Relaxed structures from a DFT study of these cases:
- a Si dangling bond (backed by two Si and one O) with added S near the interface of HfO2 on Si(001)
- a Si dangling bond (backed by two Si and one O) near the interface of HfO2 on Si(001)

They can include metastable forms and reference structures, such as a clean host or a free molecule. Learned potentials proposed many of the starting structures, and made any amorphous part.

A periodic cell (H3Hf39O90SSi104, charge +1), relaxed in r2SCAN:
237
Lattice="10.8885 0 0 0 10.8885 0 -0.3885 -0.5417 31.6355" pbc="T T T"
O 1.353 9.353 0.161
O 1.219 4.152 0.274
Si 7.659 8.38 0.377
Si 0.18 10.477 0.405
Si 5.381 10.711 0.429
Si 2.429 3.07 0.537
Si 7.472 3.176 0.728
Si 5.851 4.968 0.721
Si 0.003 5.187 0.652
Si 2.415 8.218 0.68
Si 1.259 1.312 1.673
Si 9.348 9.47 1.691
Si 6.563 1.335 1.838
Si 9.328 4.019 1.921
Si 4.001 4.098 1.926
Si 6.72 6.791 1.888
Si 3.952 9.496 1.874
Si 1.166 6.745 1.964
Si 8.039 -0.024 3.103
Si 10.752 2.599 3.139
Si 2.577 0.013 3.167
Si 5.308 8.12 3.22
Si 10.654 8.149 3.197
Si 5.248 2.654 3.281
Si 2.613 5.439 3.264
Si 8.078 5.469 3.286
Si 9.383 1.297 4.532
Si 1.219 4.012 4.521
Si 1.184 9.521 4.512
Si 6.692 9.511 4.518
Si 3.902 1.31 4.62
Si 6.66 4.063 4.567
Si 3.94 6.801 4.614
Si 9.41 6.799 4.648
Si 5.319 -0.048 5.91
Si 10.728 -0.039 5.916
Si 2.553 2.691 5.943
Si 8.04 2.686 5.896
Si 5.297 5.414 5.942
Si 10.788 5.395 5.919
Si 2.548 8.167 5.91
Si 8.014 8.165 5.934
Si 1.195 1.326 7.282
Si 6.668 1.332 7.269
Si 9.411 4.04 7.263
Si 3.93 4.052 7.3
Si 1.232 6.771 7.293
Si 6.662 6.791 7.279
Si 3.94 9.495 7.268
Si 9.378 9.502 7.302
Si 2.58 -0.027 8.612
Si 5.301 2.682 8.642
Si 8.042 5.413 8.591
Si 5.285 8.129 8.638
Si 10.739 8.127 8.643
Si 8.019 -0.017 8.652
Si 10.763 2.699 8.655
Si 2.588 5.419 8.672
Si 3.913 1.324 10
Si 9.392 1.351 10
Si 1.241 4.048 10.049
Si 6.684 4.074 9.957
Si 9.383 6.741 9.988
Si 3.957 6.769 10.031
Si 1.237 9.498 9.974
Si 6.628 9.509 9.994
Si -0.102 -0.005 11.322
Si 8.043 2.749 11.329
Si 7.976 8.093 11.297
Si 5.243 -0.035 11.37
Si 2.618 2.68 11.431
Si -0.136 5.412 11.386
Si 5.337 5.385 11.365
Si 2.581 8.145 11.353
Si 9.406 9.446 12.538
Si 6.63 1.408 12.617
Si 1.277 6.752 12.715
Si 6.636 6.77 12.738
Si 1.212 1.336 12.784
Si 4.043 4.028 12.797
Si 9.383 4.068 12.765
Si 3.891 9.491 12.771
Si 7.986 -0.062 13.741
Si -0.156 8.143 13.952
Si 2.659 5.391 14.102
Si 8.048 5.469 14.113
Si 5.212 8.069 14.106
Si 2.559 -0.017 14.175
Si 5.412 2.633 14.246
Si -0.115 2.752 14.156
Si 6.675 9.543 15.138
Si 9.282 1.219 15.169
Si 9.495 6.792 15.412
Si 1.123 9.453 15.423
Si 1.303 4.099 15.534
Si 3.961 1.293 15.585
Si 6.647 4.326 15.635
Si 3.866 6.773 15.614
Si 8.105 8.323 16.454
Si 7.664 2.014 16.612
Si 10.314 10.584 16.579
Si 5.484 -0.117 16.725
Si 0.341 5.883 16.744
Si 1.957 7.664 16.668
Si 2.896 2.959 16.894
Si 5.031 5.309 17.11
O 9.168 9.479 17.202
O 6.609 1.012 17.305
O 6.978 7.619 17.342
S 7.964 3.87 17.423
O 4.026 4.028 17.505
O 4.958 9.825 17.949
O 10.547 0.451 18.013
H 2.194 8.081 18.066
O 2.337 2.322 18.281
O 0.018 5.461 18.262
O 5.606 5.83 18.538
Hf 5.944 7.998 19.056
Hf 9.205 10.237 19.331
O 7.698 8.987 19.396
Hf 0.983 1.412 19.48
O 1.643 10.304 19.537
O 3.873 7.898 19.6
Hf 3.645 10 19.73
O 10.55 2.849 19.766
O 8.563 6.15 19.85
O 8.065 0.927 19.853
O 4.331 1.055 19.916
Hf 10.107 4.868 19.991
O 5.963 3.008 20.07
Hf 3.937 3.161 20.263
O 10.096 8.748 20.315
O 2.476 4.556 20.5
Hf 6.824 4.944 20.467
O 5.476 9.717 20.617
O 8.507 3.789 20.71
O 6.503 7.121 20.75
O 10.466 0.387 20.785
Hf 6.238 0.879 20.788
O 2.079 1.971 21.076
O 4.809 5.057 21.075
Hf 3.322 6.617 21.155
Hf 8.367 7.853 21.179
Hf 9.196 2.012 21.404
Hf 0.838 9.585 21.494
O 0.342 5.287 21.558
O 1.51 7.655 21.589
O 2.931 10.073 21.642
O 7.625 9.916 21.87
O 7.298 1.929 22.195
O 4.035 2.877 22.274
Hf 1.653 3.822 22.311
O 4.411 7.674 22.341
O 9.135 6.367 22.42
O 6.899 4.95 22.506
O 5.223 0.459 22.647
O -0.229 2.831 22.561
Hf 3.176 0.862 22.778
Hf 5.687 9.118 22.768
O 3.028 5.443 22.949
O 10.187 8.755 22.864
Hf 0.157 6.779 23.016
Hf 5.014 4.543 23.247
O 7.412 7.98 23.239
O 1.074 -0.222 23.264
O 9.221 0.78 23.4
O 2.027 2.271 23.699
Hf 8.614 9.77 23.725
Hf 7.84 6.022 24.029
Hf 0.197 1.491 24.108
Hf 6.779 1.499 24.114
O 0.859 5.052 24.071
O 5.989 3.262 24.417
O 1.634 7.743 24.356
O 6.677 10.365 24.431
O 3.294 -0.245 24.513
O 5.732 6.011 24.521
O 9.932 6.671 24.847
O 4.966 8.606 24.763
Hf 2.616 6.007 24.968
O 3.669 4.257 25.105
O 8.547 4.435 25.221
Hf 1.653 9.583 25.293
O 5.127 1.345 25.599
O 0.249 2.875 25.555
O 8.873 9.634 25.71
O 0.722 0.41 25.807
O 8.001 1.529 25.768
Hf 10.516 4.818 25.783
O 7.653 7.067 25.842
Hf 4.781 10.286 25.916
Hf 5.677 7.271 26.11
Hf 4.388 3.008 26.423
O 3.663 6.848 26.5
O 1.411 5.676 26.561
Hf 9.409 7.786 26.585
O 0.352 8.716 26.749
O 3.054 9.499 26.805
Hf 7.802 3.305 26.86
O 5.945 4.207 26.902
O 6.233 9.214 27.056
Hf 8.017 -0.118 27.321
Hf 0.486 1.841 27.377
O 2.512 2.711 27.353
O 9.779 3.398 27.37
O 9.891 6.007 27.52
O 9.824 0.512 27.879
O 4.496 0.338 27.952
O 7.097 1.714 28.02
Hf 2.339 6.686 28.135
O 6.127 6.749 28.118
O 8.897 8.915 28.224
O 1.439 0.235 28.562
O 3.681 5.306 28.692
Hf -0.064 9.736 28.702
O 4.74 2.967 28.765
O 7.83 4.337 28.752
Hf 3.13 9.944 28.831
Hf 5.863 4.906 28.888
Hf 10.094 4.641 29.033
O 1.648 8.479 29.017
O 0.537 2.991 29.105
O 6.942 -0.426 29.197
Hf 2.513 3.637 29.166
O 1.204 5.385 29.193
Hf 6.377 8.494 29.186
Hf 5.641 1.181 29.287
O 4.392 8.457 29.252
O 7.505 7.358 30.486
O 10.218 10.245 30.529
O 4.44 -0.025 30.658
O 2.8 2.429 30.739
O 5.37 4.867 30.805
H 7.294 2.296 30.884
O 9.782 5.124 30.929
H 2.678 6.998 31.16
O 6.11 9.021 31.578

A periodic cell (H3Hf39O90SSi104, charge +2, net moment 1 μB), relaxed in r2SCAN:
237
Lattice="10.8885 0 0 0 10.8885 0 -0.3885 -0.5417 31.6355" pbc="T T T"
O 1.354 9.367 0.178
O 1.199 4.162 0.308
Si 7.658 8.409 0.383
Si 0.177 10.488 0.395
Si 5.39 10.744 0.438
Si 2.415 3.09 0.543
Si 7.474 3.19 0.736
Si 5.853 4.982 0.719
Si 10.873 5.206 0.653
Si 2.42 8.232 0.68
Si 1.247 1.327 1.687
Si 9.347 9.492 1.709
Si 6.563 1.361 1.859
Si 9.316 4.039 1.938
Si 3.999 4.118 1.937
Si 6.715 6.812 1.894
Si 3.952 9.519 1.875
Si 1.16 6.765 1.966
Si 8.034 0 3.117
Si 10.743 2.619 3.147
Si 2.57 0.028 3.17
Si 5.301 8.142 3.222
Si 10.649 8.168 3.203
Si 5.239 2.675 3.294
Si 2.597 5.455 3.268
Si 8.068 5.495 3.295
Si 9.385 1.308 4.544
Si 1.214 4.021 4.53
Si 1.188 9.529 4.519
Si 6.691 9.523 4.526
Si 3.898 1.32 4.627
Si 6.662 4.076 4.578
Si 3.943 6.809 4.614
Si 9.409 6.814 4.656
Si 5.313 -0.036 5.916
Si 10.726 -0.028 5.924
Si 2.548 2.703 5.949
Si 8.037 2.699 5.906
Si 10.782 5.408 5.925
Si 2.544 8.176 5.915
Si 8.01 8.18 5.942
Si 5.292 5.428 5.95
Si 1.202 1.327 7.285
Si 6.673 1.335 7.273
Si 9.416 4.044 7.269
Si 3.936 4.053 7.302
Si 1.238 6.771 7.295
Si 6.669 6.794 7.283
Si 3.946 9.493 7.269
Si 9.384 9.504 7.306
Si 2.581 -0.025 8.616
Si 5.303 2.686 8.647
Si 8.043 5.417 8.597
Si 5.286 8.133 8.643
Si 10.742 8.131 8.648
Si 8.021 -0.011 8.656
Si 10.765 2.704 8.658
Si 2.591 5.423 8.676
Si 3.924 1.319 10
Si 9.402 1.347 10.001
Si 1.252 4.041 10.048
Si 6.693 4.07 9.96
Si 9.394 6.737 9.989
Si 3.968 6.763 10.032
Si 1.246 9.492 9.975
Si 6.638 9.505 9.994
Si -0.094 -0.008 11.324
Si 8.051 2.745 11.331
Si 7.983 8.091 11.3
Si 5.251 -0.037 11.372
Si 2.624 2.676 11.433
Si -0.129 5.408 11.388
Si 5.343 5.38 11.369
Si 2.589 8.142 11.354
Si 9.416 9.441 12.539
Si 6.638 1.403 12.617
Si 1.287 6.745 12.714
Si 6.647 6.763 12.738
Si 1.222 1.328 12.785
Si 4.052 4.019 12.798
Si 9.393 4.061 12.765
Si 3.9 9.484 12.77
Si 7.992 -0.068 13.744
Si -0.148 8.137 13.953
Si 2.665 5.384 14.101
Si 8.055 5.463 14.114
Si 5.22 8.062 14.105
Si 2.568 -0.025 14.177
Si 5.419 2.631 14.245
Si -0.108 2.745 14.157
Si 6.681 9.536 15.136
Si 9.294 1.208 15.171
Si 9.502 6.785 15.409
Si 1.134 9.442 15.424
Si 1.309 4.091 15.53
Si 3.971 1.288 15.58
Si 6.651 4.316 15.63
Si 3.875 6.766 15.612
Si 8.11 8.315 16.457
Si 7.693 1.993 16.638
Si 10.325 10.572 16.581
Si 5.489 -0.125 16.726
Si 0.349 5.877 16.745
Si 1.968 7.654 16.669
Si 2.9 2.951 16.892
Si 5.037 5.301 17.11
O 9.174 9.47 17.196
O 6.618 1 17.305
O 6.976 7.613 17.335
S 7.964 3.863 17.418
O 4.03 4.022 17.494
O 4.956 9.816 17.943
O 10.548 0.446 18.01
H 2.208 8.071 18.066
O 2.336 2.312 18.272
O 0.021 5.451 18.258
O 5.611 5.822 18.536
Hf 5.944 7.992 19.058
Hf 9.208 10.232 19.33
O 7.7 8.982 19.389
Hf 0.984 1.407 19.481
O 1.642 10.297 19.532
O 3.874 7.89 19.595
Hf 3.643 9.993 19.729
O 8.067 0.923 19.845
O 10.551 2.843 19.763
O 8.563 6.145 19.843
O 4.332 1.047 19.911
Hf 10.106 4.863 19.989
O 5.965 3.003 20.063
Hf 3.942 3.154 20.268
O 10.098 8.74 20.308
O 2.476 4.546 20.498
Hf 6.824 4.939 20.466
O 5.477 9.707 20.609
O 8.508 3.784 20.706
O 6.504 7.117 20.749
O 10.466 0.381 20.783
Hf 6.24 0.869 20.782
O 2.083 1.964 21.075
O 4.809 5.049 21.074
Hf 3.319 6.608 21.151
Hf 8.37 7.847 21.175
Hf 9.195 2.007 21.4
Hf 0.836 9.577 21.491
O 0.342 5.281 21.554
O 1.509 7.649 21.587
O 2.929 10.069 21.639
O 7.623 9.913 21.865
O 7.295 1.925 22.187
O 4.043 2.865 22.277
Hf 1.649 3.815 22.308
O 4.407 7.668 22.335
O 9.131 6.358 22.414
O 6.898 4.944 22.504
O 5.224 0.448 22.643
O -0.23 2.824 22.558
Hf 3.178 0.856 22.776
Hf 5.685 9.108 22.761
O 3.027 5.435 22.945
O 10.179 8.747 22.856
Hf 0.153 6.774 23.011
Hf 5.015 4.534 23.246
O 7.411 7.977 23.237
O 1.068 -0.237 23.268
O 9.216 0.777 23.395
O 2.025 2.262 23.695
Hf 8.611 9.766 23.719
Hf 7.834 6.02 24.023
Hf 0.194 1.483 24.105
Hf 6.776 1.496 24.104
O 0.855 5.045 24.066
O 6.004 3.265 24.424
O 1.628 7.735 24.355
O 6.673 10.361 24.435
O 3.29 -0.256 24.508
O 5.724 6.007 24.516
O 9.926 6.667 24.842
O 4.964 8.599 24.756
Hf 2.612 5.998 24.959
O 3.665 4.246 25.099
O 8.542 4.433 25.213
Hf 1.65 9.579 25.282
O 5.115 1.345 25.579
O 0.242 2.867 25.552
O 8.876 9.63 25.705
O 0.721 0.404 25.808
O 7.999 1.526 25.762
Hf 10.509 4.81 25.774
O 7.644 7.059 25.843
Hf 4.787 10.283 25.9
Hf 5.667 7.264 26.104
Hf 4.377 3 26.418
O 3.653 6.839 26.498
O 1.402 5.66 26.552
Hf 9.401 7.781 26.577
Hf 7.788 3.307 26.843
O 0.351 8.707 26.756
O 3.058 9.486 26.797
O 5.928 4.208 26.902
O 6.234 9.214 27.05
Hf 8.014 -0.113 27.306
Hf 0.477 1.838 27.373
O 2.502 2.709 27.351
O 9.765 3.391 27.366
O 9.886 6.001 27.515
O 4.49 0.346 27.937
O 9.821 0.505 27.876
O 7.089 1.721 28.006
Hf 2.309 6.674 28.119
O 6.113 6.752 28.119
O 8.888 8.908 28.22
O 1.434 0.23 28.563
O 7.819 4.342 28.747
O 3.663 5.314 28.698
Hf -0.068 9.729 28.689
O 4.726 2.973 28.772
Hf 3.126 9.937 28.801
Hf 5.85 4.908 28.88
Hf 10.073 4.634 29.023
O 1.653 8.471 29.016
O 0.525 2.987 29.107
O 6.946 -0.416 29.189
Hf 2.501 3.64 29.158
O 1.185 5.38 29.194
Hf 6.397 8.503 29.167
Hf 5.633 1.184 29.271
O 4.424 8.507 29.291
O 7.51 7.382 30.5
O 10.209 10.241 30.526
O 4.462 0.027 30.683
O 2.787 2.455 30.754
O 5.369 4.878 30.808
H 7.313 2.302 30.901
O 9.763 5.125 30.93
H 2.679 7.009 31.163
O 6.127 9.059 31.619

A periodic cell (H3Hf39O90SSi104, charge +1), relaxed in HSE06:
237
Lattice="10.8885 0 0 0 10.8885 0 -0.3885 -0.5417 31.6355" pbc="T T T"
O 1.343 9.36 0.184
O 1.197 4.145 0.304
Si 7.643 8.391 0.393
Si 0.17 10.483 0.41
Si 5.374 10.72 0.445
Si 2.411 3.074 0.554
Si 5.839 4.97 0.737
Si 10.877 5.189 0.662
Si 2.4 8.227 0.705
Si 7.454 3.183 0.765
Si 1.242 1.316 1.686
Si 9.336 9.479 1.7
Si 6.547 1.338 1.863
Si 9.314 4.03 1.937
Si 3.985 4.102 1.937
Si 6.702 6.799 1.897
Si 3.938 9.508 1.888
Si 1.147 6.748 1.975
Si 8.027 -0.02 3.114
Si 10.737 2.604 3.147
Si 2.56 0.021 3.178
Si 5.29 8.126 3.228
Si 10.635 8.153 3.203
Si 5.228 2.659 3.293
Si 2.597 5.444 3.272
Si 8.059 5.479 3.293
Si 9.367 1.303 4.538
Si 1.202 4.016 4.525
Si 1.167 9.524 4.515
Si 6.676 9.515 4.522
Si 3.882 1.315 4.629
Si 6.642 4.069 4.57
Si 3.922 6.807 4.618
Si 9.391 6.805 4.653
Si 5.301 -0.046 5.909
Si 10.711 -0.036 5.915
Si 2.533 2.696 5.946
Si 8.021 2.691 5.894
Si 5.278 5.418 5.941
Si 10.77 5.398 5.917
Si 2.528 8.171 5.91
Si 7.994 8.169 5.936
Si 1.175 1.329 7.279
Si 6.649 1.337 7.263
Si 9.393 4.043 7.257
Si 3.91 4.056 7.296
Si 1.213 6.774 7.288
Si 6.642 6.794 7.276
Si 3.921 9.497 7.263
Si 9.359 9.506 7.298
Si 2.56 -0.026 8.602
Si 7.998 -0.012 8.643
Si 5.281 2.683 8.633
Si 10.742 2.701 8.647
Si 8.022 5.414 8.581
Si 5.263 8.131 8.63
Si 10.718 8.129 8.634
Si 2.567 5.421 8.664
Si 6.663 4.075 9.943
Si 3.893 1.325 9.986
Si 9.372 1.353 9.988
Si 1.22 4.048 10.036
Si 9.362 6.742 9.973
Si 3.936 6.77 10.02
Si 1.216 9.5 9.96
Si 6.606 9.514 9.979
Si -0.123 -0.005 11.305
Si 8.023 2.75 11.311
Si 5.316 5.384 11.348
Si 2.559 8.146 11.335
Si 7.953 8.095 11.274
Si 5.222 -0.033 11.353
Si 2.596 2.679 11.412
Si 10.73 5.413 11.367
Si 9.384 9.442 12.515
Si 6.612 1.407 12.595
Si 9.36 4.07 12.743
Si 1.254 6.751 12.692
Si 6.615 6.775 12.711
Si 3.867 9.492 12.749
Si 1.191 1.335 12.762
Si 4.024 4.021 12.775
Si 7.962 -0.068 13.713
Si 10.709 8.139 13.927
Si -0.137 2.753 14.126
Si 2.633 5.385 14.067
Si 8.025 5.478 14.082
Si 5.188 8.068 14.077
Si 2.534 -0.02 14.151
Si 5.393 2.629 14.219
Si 9.269 1.209 15.133
Si 6.65 9.54 15.112
Si 9.471 6.793 15.387
Si 1.096 9.448 15.395
Si 1.28 4.098 15.5
Si 3.939 1.29 15.553
Si 6.604 4.343 15.586
Si 3.834 6.77 15.57
Si 8.085 8.329 16.428
Si 7.64 2.002 16.562
Si 1.93 7.652 16.628
Si 10.293 10.579 16.56
Si 5.457 -0.12 16.697
Si 0.314 5.875 16.714
Si 2.871 2.956 16.855
Si 4.992 5.316 17.072
O 9.144 9.482 17.18
O 6.588 1.012 17.257
O 6.962 7.64 17.326
S 7.914 3.863 17.353
O 3.997 4.03 17.45
O 4.939 9.838 17.934
O 10.533 0.436 17.995
H 2.192 8.062 18.023
O 2.307 2.308 18.231
O -0.016 5.448 18.227
O 5.566 5.841 18.494
Hf 5.932 7.994 19.042
Hf 9.197 10.228 19.318
O 7.694 8.973 19.395
Hf 0.979 1.408 19.46
O 1.64 10.307 19.527
O 3.863 7.907 19.592
Hf 3.643 10.005 19.727
O 10.543 2.84 19.758
O 8.056 0.909 19.857
O 4.327 1.06 19.926
O 8.559 6.134 19.857
Hf 10.102 4.857 19.972
O 5.958 3.007 20.084
Hf 3.937 3.165 20.282
O 10.082 8.748 20.314
O 2.477 4.563 20.503
Hf 6.824 4.935 20.485
O 5.471 9.719 20.607
O 8.507 3.778 20.698
O 6.496 7.103 20.724
O 10.462 0.383 20.763
Hf 6.231 0.873 20.795
O 2.077 1.984 21.054
O 4.806 5.054 21.079
Hf 3.318 6.62 21.152
Hf 8.351 7.845 21.17
Hf 9.193 2.002 21.393
O 0.329 5.283 21.546
Hf 0.827 9.583 21.484
O 1.5 7.654 21.584
O 2.916 10.077 21.63
O 7.606 9.905 21.875
O 7.3 1.912 22.202
O 4.021 2.881 22.281
Hf 1.641 3.824 22.305
O 4.408 7.677 22.331
O 9.126 6.372 22.423
O 6.894 4.94 22.514
O 5.21 0.456 22.646
O -0.235 2.823 22.551
Hf 3.16 0.857 22.772
Hf 5.679 9.118 22.773
O 3.021 5.451 22.945
O 10.183 8.755 22.861
Hf 0.145 6.779 23.009
O 7.402 7.974 23.231
O 1.076 -0.219 23.254
Hf 5.001 4.549 23.252
O 9.231 0.764 23.391
O 2.014 2.27 23.682
Hf 8.603 9.764 23.719
Hf 7.836 6.02 24.035
Hf 0.191 1.489 24.1
Hf 6.755 1.496 24.119
O 0.852 5.056 24.066
O 5.95 3.251 24.424
O 1.62 7.743 24.353
O 6.67 10.362 24.422
O 3.292 -0.252 24.507
O 5.737 6.005 24.525
O 9.923 6.661 24.845
O 4.968 8.599 24.766
Hf 2.6 6.011 24.963
O 3.662 4.27 25.098
O 8.541 4.431 25.231
Hf 1.647 9.585 25.286
O 5.117 1.334 25.611
O 0.24 2.869 25.55
O 8.859 9.623 25.705
O 0.722 0.412 25.795
O 7.98 1.524 25.767
Hf 10.51 4.813 25.782
O 7.65 7.065 25.842
Hf 4.773 10.275 25.916
Hf 5.676 7.264 26.116
Hf 4.387 3.013 26.406
O 3.655 6.845 26.495
O 1.406 5.676 26.557
Hf 9.41 7.783 26.579
O 0.342 8.725 26.74
O 3.047 9.5 26.797
Hf 7.806 3.295 26.874
O 5.946 4.188 26.913
O 6.221 9.197 27.057
Hf 8.022 -0.128 27.322
O 2.518 2.706 27.349
Hf 0.49 1.836 27.37
O 9.785 3.4 27.369
O 9.894 6.003 27.519
O 9.829 0.506 27.871
O 4.502 0.314 27.959
O 7.113 1.7 28.033
Hf 2.341 6.67 28.132
O 6.117 6.736 28.125
O 8.905 8.915 28.216
O 1.438 0.226 28.556
O 3.683 5.288 28.688
Hf -0.065 9.734 28.7
O 4.741 2.948 28.772
O 7.829 4.328 28.752
Hf 3.124 9.936 28.821
Hf 5.858 4.888 28.897
Hf 10.102 4.637 29.033
O 1.645 8.467 29
O 0.542 2.986 29.094
O 6.941 -0.444 29.188
Hf 2.515 3.623 29.167
O 1.212 5.37 29.191
Hf 6.36 8.485 29.188
Hf 5.647 1.164 29.285
O 4.381 8.454 29.259
O 7.483 7.37 30.504
O 10.225 10.244 30.532
O 4.452 -0.017 30.67
O 2.776 2.437 30.757
O 5.371 4.843 30.815
H 7.279 2.3 30.924
O 9.786 5.115 30.928
H 2.664 7.01 31.186
O 6.099 9.031 31.605

A periodic cell (H3Hf39O90SSi104, net moment 1 μB), relaxed in HSE06:
237
Lattice="10.8885 0 0 0 10.8885 0 -0.3885 -0.5417 31.6355" pbc="T T T"
O 1.337 9.362 0.182
O 1.182 4.145 0.305
Si 7.637 8.399 0.398
Si 0.162 10.485 0.402
Si 5.375 10.731 0.447
Si 2.399 3.078 0.556
Si 5.832 4.976 0.735
Si 10.864 5.194 0.657
Si 2.394 8.231 0.708
Si 7.446 3.188 0.768
Si 1.229 1.32 1.685
Si 9.329 9.487 1.701
Si 6.538 1.347 1.87
Si 9.302 4.04 1.94
Si 3.974 4.11 1.934
Si 6.691 6.805 1.899
Si 3.931 9.518 1.887
Si 1.135 6.753 1.973
Si 8.018 -0.013 3.119
Si 10.724 2.61 3.149
Si 2.547 0.026 3.179
Si 5.279 8.133 3.23
Si 10.624 8.158 3.204
Si 5.212 2.667 3.292
Si 2.584 5.449 3.272
Si 8.045 5.484 3.298
Si 9.354 1.312 4.544
Si 1.189 4.022 4.528
Si 1.153 9.53 4.516
Si 6.664 9.522 4.527
Si 3.868 1.324 4.631
Si 6.624 4.075 4.571
Si 3.907 6.814 4.62
Si 9.377 6.814 4.657
Si 5.286 -0.036 5.912
Si 10.696 -0.031 5.92
Si 7.999 2.696 5.898
Si 5.263 5.425 5.946
Si 10.753 5.405 5.921
Si 2.512 8.176 5.912
Si 7.981 8.177 5.944
Si 2.519 2.703 5.951
Si 1.157 1.337 7.282
Si 6.634 1.34 7.275
Si 3.895 4.063 7.304
Si 9.362 4.056 7.255
Si 1.197 6.782 7.295
Si 6.625 6.802 7.281
Si 3.903 9.507 7.263
Si 9.346 9.513 7.308
Si 2.543 -0.019 8.606
Si 5.267 2.692 8.643
Si 10.704 2.707 8.635
Si 8.004 5.429 8.594
Si 5.244 8.142 8.63
Si 10.704 8.135 8.647
Si 7.982 -0.014 8.659
Si 2.549 5.428 8.671
Si 3.876 1.328 9.989
Si 9.354 1.358 10
Si 1.171 4.054 10.015
Si 6.649 4.086 9.956
Si 3.923 6.784 10.022
Si 9.344 6.757 9.995
Si 1.203 9.508 9.973
Si 6.59 9.506 9.995
Si 10.747 -0.001 11.321
Si 8.007 2.757 11.325
Si 7.934 8.096 11.315
Si 2.548 8.156 11.348
Si 5.213 -0.029 11.359
Si 2.532 2.681 11.37
Si 5.295 5.401 11.353
Si 10.709 5.416 11.379
Si 6.572 1.434 12.604
Si 9.344 9.482 12.551
Si 3.926 4.04 12.7
Si 1.223 6.773 12.702
Si 1.179 1.338 12.772
Si 9.352 4.068 12.767
Si 6.614 6.748 12.758
Si 3.867 9.494 12.764
Si 7.96 0.015 13.763
Si 10.672 8.149 13.939
Si -0.142 2.744 14.149
Si 5.273 2.702 14.114
Si 2.617 5.407 14.061
Si 5.204 8.082 14.1
Si 2.533 -0.015 14.162
Si 8 5.414 14.152
Si 6.664 9.577 15.129
Si 9.247 1.274 15.231
Si 9.467 6.77 15.406
Si 1.105 9.435 15.39
Si 3.956 1.312 15.535
Si 1.291 4.102 15.505
Si 6.611 4.135 15.593
Si 3.894 6.724 15.575
Si 8.099 8.339 16.421
Si 7.624 2.204 16.629
Si 1.983 7.64 16.603
Si 10.31 10.586 16.552
Si 5.517 -0.041 16.721
Si 0.349 5.889 16.718
Si 2.891 2.957 16.862
Si 5.085 5.235 17.075
O 9.161 9.483 17.183
O 6.627 1.082 17.289
O 6.964 7.664 17.318
O 4.012 4.015 17.509
S 8.148 3.925 17.636
O 4.969 9.894 17.943
O 10.566 0.419 18.003
H 2.215 8.073 17.997
O 2.322 2.3 18.239
O 0.082 5.506 18.257
O 5.62 5.819 18.499
Hf 5.947 7.992 19.028
Hf 9.211 10.227 19.306
O 7.703 8.977 19.403
Hf 0.988 1.391 19.451
O 1.658 10.293 19.529
O 3.879 7.902 19.575
Hf 3.661 10.002 19.709
O 10.559 2.822 19.776
O 8.079 0.901 19.878
O 4.328 1.056 19.944
Hf 10.115 4.84 19.931
O 8.593 6.147 19.865
O 5.968 2.985 20.088
Hf 3.943 3.16 20.245
O 10.092 8.746 20.309
Hf 6.843 4.922 20.424
O 2.482 4.555 20.496
O 5.474 9.714 20.614
O 6.511 7.094 20.706
O 10.482 0.371 20.768
Hf 6.246 0.873 20.79
O 8.531 3.793 20.756
O 4.818 5.045 21.043
O 2.085 1.975 21.053
Hf 3.33 6.607 21.126
Hf 8.364 7.83 21.154
Hf 9.205 2.005 21.392
O 0.323 5.262 21.531
Hf 0.839 9.573 21.474
O 1.508 7.639 21.573
O 2.928 10.07 21.627
O 7.595 9.909 21.889
O 7.31 1.909 22.203
O 4.029 2.881 22.26
Hf 1.648 3.81 22.286
O 4.419 7.66 22.314
O 9.131 6.368 22.43
O 6.889 4.952 22.488
O 5.225 0.461 22.648
O -0.217 2.808 22.56
Hf 3.18 0.86 22.745
Hf 5.682 9.109 22.757
O 3.034 5.442 22.928
O 10.185 8.744 22.855
Hf 0.151 6.763 22.99
Hf 5.014 4.539 23.216
O 7.4 7.964 23.226
O 1.08 -0.245 23.262
O 9.24 0.753 23.397
O 2.032 2.254 23.678
Hf 8.607 9.753 23.706
Hf 7.831 6.008 24.013
Hf 0.208 1.474 24.091
Hf 6.755 1.488 24.105
O 0.862 5.046 24.054
O 1.629 7.731 24.343
O 5.961 3.248 24.408
O 6.663 10.354 24.437
O 3.304 -0.264 24.49
O 5.731 5.99 24.517
O 9.934 6.649 24.841
O 4.967 8.581 24.757
Hf 2.61 5.998 24.941
O 3.659 4.253 25.085
O 8.544 4.42 25.219
Hf 1.658 9.578 25.258
O 0.246 2.857 25.544
O 5.113 1.333 25.598
O 8.86 9.612 25.697
O 0.738 0.402 25.796
O 7.979 1.514 25.763
Hf 10.513 4.802 25.767
O 7.651 7.049 25.834
Hf 4.788 10.267 25.892
Hf 5.677 7.249 26.102
Hf 4.38 3.005 26.392
O 1.409 5.66 26.541
O 3.656 6.827 26.488
Hf 9.414 7.771 26.561
O 0.346 8.716 26.728
O 3.058 9.485 26.78
Hf 7.803 3.287 26.856
O 5.94 4.176 26.907
O 6.226 9.185 27.05
Hf 8.022 -0.137 27.307
O 2.518 2.694 27.346
Hf 0.49 1.825 27.36
O 9.781 3.386 27.359
O 9.899 5.991 27.509
O 4.507 0.308 27.943
O 9.832 0.492 27.86
O 7.117 1.695 28.027
Hf 2.33 6.652 28.11
O 6.113 6.726 28.121
O 8.909 8.9 28.207
O 1.441 0.213 28.552
O 7.827 4.323 28.741
O 3.677 5.279 28.682
Hf -0.064 9.719 28.686
O 4.739 2.941 28.779
Hf 3.126 9.922 28.787
Hf 5.853 4.877 28.89
Hf 10.095 4.625 29.02
O 1.651 8.451 28.985
O 0.538 2.975 29.087
O 6.949 -0.451 29.179
Hf 2.511 3.613 29.162
O 1.207 5.356 29.181
Hf 6.37 8.479 29.175
Hf 5.648 1.155 29.273
O 4.397 8.467 29.271
O 7.484 7.378 30.51
O 10.223 10.234 30.519
O 4.467 0.001 30.674
O 2.764 2.439 30.76
O 5.373 4.848 30.811
H 7.276 2.302 30.929
O 9.78 5.111 30.917
H 2.656 7.01 31.191
O 6.1 9.041 31.618
